ordered Cd0.2Hg0.8S0.4Se0.6 in I-4m2
functional: vdW-DF3-opt1
theoretical band gap: 0.00 eV

NbRhSi in Pnma, point defect Au_Rh, 1 out of 8
functional: HSE
mean density of states in a window of roughly ±0.4 eV centred on EF: 0.289 states/eV per atom

TiAuZn2 (110) surface in F-43m, 11.0 Å thick film
functional: rev-vdW-DF2
remark: doubtful: it includes the strain energy of another functional's geometry
E_surf: 1.40 J/m2

Mg4CuO5 in I4/mmm
functional: HSE
maximum local spin moment: 0.782 Bohr magnetons

hexagonal Ti5Si3, point defect Cu_Ti (15-fold site), 1 out of 20
functional: r²SCAN
substitution energy E_sub: 2.04 eV

H4Hg2N2BrCl in Pmm2
functional: SG4
conduction-band effective mass: 0.55 mₑ

SrCuGa2Al in I-4m2, Si substituting for Ga, 1 in 10
functional: PET-MAD-S 1.6 (machine-learned potential)
substitution energy E_sub: -0.03 eV

Mg2ZnNiO4 in Pm
functional: GGA-PBEsol
atomic volume: 11.6 Å3/atom

V4MoSn in Amm2
functional: GGA-PBEsol
formation enthalpy: -0.07 eV/atom

Tl2VCl5F in I4mm
functional: r²SCAN
total magnetic moment per atom: 0.11 μB/atom

Cd4Zn4S3Se5 in P3m1, Te substituting for Se (site 2 of 5), 1 in 15
functional: mTASK
theoretical largest energy gap near the Fermi level: 2.220 eV
theoretical energy separation between the highest filled and lowest empty states: 2.220 eV

BaAuBiSe3 in P21/m, (001) surface, 9.1 Å film
functional: GGA-PBEsol
E_surf: 0.32 J/m2

WRu2Si in P4/mmm
functional: MACE-MPA-0 (machine-learned potential)
remark: without LO-TO splitting
highest Γ-point phonon frequency: 281 cm⁻¹

orthorhombic LuFeO3 in Pnma, (100) surface, 5.5 Å film
functional: HSE12s
remark: doubtful: the result may have an error that comes from the set-up or the analysis
maximum local spin moment: 4.127 Bohr magnetons

Nb8W2Mo in C2/m, (100) surface, 11.5 Å film
functional: GGA-PBEsol
E_surf: 3.21 J/m2

Be2HgZnS4 in Cm, (010) surface, 3.7 Å film
functional: HSEsol
conduction band minimum below the vacuum level: 3.15 eV

Ga6P5As in C2
functional: GGA-PBEsol
remark: doubtful
conduction-band effective mass: 0.38 mₑ

Hf3AuCu2Zn3 in P31m, point defect Ta_Hf, 1 out of 9
functional: HSE
mean density of states in a window of roughly ±0.4 eV centred on EF: 0.429 states/eV per atom

CuZrP2 (100) surface in P4/nmm, 5.3 Å thick film
functional: HSE
theoretical band gap: 0.00 eV

Co2CuAl2 in I4/mmm
functional: GGA-PBEsol
transverse acoustic velocity vT in polycrystalline form: 3.270 km s⁻¹
ΘD (elastic): 477.4 K

HfNi3Zn2 in P-3m1
functional: GGA-PBEsol
B0: 169 GPa

Pd5Ag (010) surface in Cmmm, 11.7 Å thick film
functional: HSE
electron work function: 5.06 eV

Fe8Al in I4/mmm
functional: PBEsol+DMFT
largest paramagnetic-state d-shell local moment at long times: 2.029 Bohr magnetons
max. instantaneous d moment: 2.472 Bohr magnetons

Hf2TiN in Immm
functional: GGA-PBEsol
mean density of states in a window of roughly ±0.4 eV centred on EF: 0.637 states/eV per atom

RuCuAl4, thin film exposing the (100) face, thickness ≈ 12 Å, In substituted for the outermost Al
functional: GGA-PBEsol
remark: doubtful
mean density of states in a window of roughly ±0.2 eV centred on EF: 0.435 states/eV per atom

2H-AgNiO2 in P63/mmc, Mg substituting for Ag, 1 in 8
functional: r²SCAN
substitution energy E_sub: -2.28 eV

CaSc2Pt3 in P4/mmm
functional: DFT-LDA
remark: doubtful: it includes the strain energy of another functional's geometry
formation enthalpy: -1.15 eV/atom

Mg2V2O7 in C2/c, Cu substituting for Mg, 1 in 8
functional: r²SCAN+D3(BJ)
total magnetization of the cell: 1 Bohr magnetons
maximum local spin moment: 0.689 Bohr magnetons

Cd4FeOSe4 in I-4
functional: PBEsol+DMFT
largest paramagnetic-state d-shell local moment at long times: 3.434 Bohr magnetons
max. instantaneous d moment: 3.493 Bohr magnetons

Tl2HgSnTe4 in I-42m, (100) surface, 12.6 Å film
functional: r²SCAN
ionization potential: 5.43 eV

PdNi2Al3 (110) surface in P4/mmm, 8.2 Å thick film
functional: r²SCAN
remark: doubtful
mean density of states in a window of roughly ±0.2 eV centred on EF: 0.432 states/eV per atom

WCrO4 in Cmmm, (010) surface, 10.0 Å film
functional: GGA-PBEsol
remark: not the ground state
total magnetic moment per atom: 0.53 μB/atom